Calculated properties

Formula; Symmetry; Case; Functional; Result
CoNiGeSi; Pmc21; (010) surface, 17.4 Å film; r²SCAN; near-Fermi-level density of states (DOS, window half-width ≈ 0.2 eV) 0.329 states/eV per atom
monoclinic TaMoSe4; C2/m; 2D form, 1 layer; r²SCAN; near-Fermi-level density of states (DOS, window half-width ≈ 0.2 eV) 0.541 states/eV per atom
Mo (molybdenum); -; (110) surface plane, 6.6 Å film; optB88-vdW; near-Fermi-level density of states (DOS, window half-width ≈ 0.2 eV) 0.999 states/eV per atom
L10 PtNi; -; (110) surface plane, 5.7 Å film; PBE; near-Fermi-level density of states (DOS, window half-width ≈ 0.2 eV) 2.328 states/eV per atom
PtNi3; -; (111) slab, about 8 Å thick, with Fe for the outermost Pt; PBEsol; "near-Fermi-level density of states (DOS, window half-width ≈ 0.2 eV) 1.425 states/eV per atom; spin polarization near the Fermi level -76.61 %; largest single-site spin moment (m_max) 3.070 Bohr magnetons"
δ′-LiAl3; Pm-3m; (111) surface, 20.9 Å film; PBE+D3; near-Fermi-level density of states (DOS, window half-width ≈ 0.2 eV) 0.388 states/eV per atom
orthorhombic Pt2GeSi; Pmma; (100) surface plane, 7.3 Å film; PBEsol; near-Fermi-level density of states (DOS, window half-width ≈ 0.2 eV) 0.268 states/eV per atom
tetragonal Ru2PtNi2Al5; P4/mmm; (110) surface plane, 6.4 Å film; r²SCAN+rVV10; near-Fermi-level density of states (DOS, window half-width ≈ 0.2 eV) 0.414 states/eV per atom
Si2CGe; R3m; (11-20) surface, 10.0 Å film; LDA; near-Fermi-level density of states (DOS, window half-width ≈ 0.2 eV) 0.319 states/eV per atom
MgCuAl2; -; (001) slab, about 14 Å thick, with Ti for the outermost Al; PBE; "near-Fermi-level density of states (DOS, window half-width ≈ 0.2 eV) 0.532 states/eV per atom; spin polarization near the Fermi level 39.65 %; largest single-site spin moment (m_max) 0.856 Bohr magnetons"
tetragonal Si5C2Ge3; I-4m2; (100) surface plane, 7.2 Å film; optB88-vdW; near-Fermi-level density of states (DOS, window half-width ≈ 0.2 eV) 0.187 states/eV per atom
rock-salt ZrN; Fm-3m; (001) surface, 4.6 Å film; r²SCAN+SOC; near-Fermi-level density of states (DOS, window half-width ≈ 0.2 eV) 0.459 states/eV per atom